SCAN+rVV10 gives ZrRuAl [P$\bar{6}$2m] a formation enthalpy of -0.75 eV per atom. LDA predicts that TiRhSi [P6$_{3}$/mmc] has a DOS within ~0.2 eV of E$_{F}$ of 0.682 states/eV per atom. HISS+SOC predicts that Ti$_{3}$Ir$_{2}$Pt [P4/mmm] (-2.4% biaxial strain in the (001) plane) has a DOS within ~0.2 eV of E$_{F}$ of 0.494 states/eV per atom, an elastic strain energy of 25.29 meV/atom and an average in-plane stress (tensile positive) of -12.24 GPa. r²SCAN gives AgPO$_{3}$ [C2/m] a mean P-site bond distance (CN = 6) of 1.712 Å. GGA-PBEsol predicts that CaMnF$_{6}$ [R$\bar{3}$] (+1.5% biaxial strain in the (0001) plane) has a largest local spin magnetic moment μ$_{spin}$ of 2.477 μ_B, an elastic strain energy of 0.221 meV/atom and an average in-plane stress (tensile positive) of 0.165 GPa. HSE gives Al2Ga2S5Se [C2] a density of 3.959 g/cm^3, a mean nearest-neighbor separation of 2.389 Å, a length of lattice vector a of 10.70 Å, a unit cell dimension b of 6.117 Å, a cell length c of 6.670 Å and an interaxial angle β in the conventional cell of 123.7 °. EV93 predicts that Ag$_{2}$AcScSe$_{4}$ [P2/m] (remark: doubtful) has a harmonic mean of the directional hole effective masses of 0.351 m_e. SG4 predicts that CuTi$_{2}$P$_{3}$ [P$\bar{4}$m2] has a DOS within ~0.4 eV of E$_{F}$ of 0.506 states/eV per atom. HSE predicts that In$_{3}$Al$_{3}$Sb$_{2}$As$_{4}$ [P3m1] (at 3 GPa) has a volumetric strain of -4.446 %. r²SCAN gives Ti$_{3}$W$_{3}$Si$_{4}$ [Amm2] a DOS within ~0.2 eV of E$_{F}$ of 0.593 states/eV per atom. MACE-MPA-0 (machine-learned potential) gives Zr$_{4}$NiCu [P4/mmm] an elastic constant C$_{44}$ of 59.19 GPa, a Hill-averaged Poisson ratio of 0.342, a longitudinal wave velocity of the polycrystalline aggregate of 4.968 km/s, a transverse sound velocity v$_{t}$ of the polycrystalline aggregate of 2.432 km/s and a θ$_{D}$ from elastic constants of 303.9 K. r²SCAN+SOC predicts that MgScTi$_{2}$N [P4/mmm] has a theoretical E$_{gap}$ of 0.00 eV. OFR2 gives Al4P3As [P-4m2] (+1.6% uniaxial strain along [100]) a theoretical E$_{g}$^dir of 1.497 eV. HSE12s predicts that BAlIn$_{2}$N$_{3}$P [Amm2] has a theoretical E$_{gap}$ of 1.11 eV. PET-OMAD-S (machine-learned potential) gives Cu$_{2}$GaAlSe$_{4}$ [I$\bar{4}$] (+3.6% shear strain between [110] and [001]) (remark: without LO-TO splitting) a highest-frequency Γ mode without LO–TO splitting of 344 1/cm. r²SCAN+SOC predicts that Bi₂PbCd [I4̄2d, no. 122] has a volume per atom of 40.5 Å³ per atom.